compound & symmetry & theory & remark & result \\
\hline
lanthanum nickel silicide (LaNi$_2$Si$_2$) & I4/mmm & r2SCAN & - & density 6.37 g/cm³; energy above competing phases -9 meV/atom; cohesive energy 5.29 eV/atom; states at Fermi level 0.71 per eV per atom \\
LaCaS$_2$F & P4/nmm & r2SCAN & - & formation energy -3.02 eV per atom \\
WS2, doped with 10^20.43 cm⁻³ Nb, grown at 650 °C with anion share 0.85 & - & VASP (PBEsol with hybrid band edges) & - & log10 of the holes per cm³ 20.43; supersaturation 0.184 eV \\
Si: the Si(001) surface with 1 Cl, 1 Ge and 3 H added, structure f8aa60 & - & our DFT code (PBEsol) & - & energy from the start -3.58 eV \\
3C-SiC:VV⁰ at ε = (+2, +2, −2)% & - & our DFT code (PBE) & - & zero-phonon line 1.205 eV; Huang-Rhys factor S 0.788; Stark dipole along z -3.00 D \\
Pb3BiF9 & Pm-3m & r2SCAN & - & magnetic moment 0.00 μB per atom \\
cesium platinum hydride (Cs$_2$PtH$_4$) & P4$_2$/mnm & HSE06 & - & calculated band gap 4.46 eV \\
TiN-gated GaN with a 10-monolayer nitride barrier (layer sequence 8×Al, 2×Ga) and In in channel monolayer 5 at strain ε = +0.5% & - & our DFT code (PBE) & planes in order from the GaN & sheet density 18.5 10¹²/cm²; mean barrier height 1.67 eV; least buckling of a nitride plane 0.57 Å; depth of the electron gas 9.89 Å; subband splitting 0.860 eV \\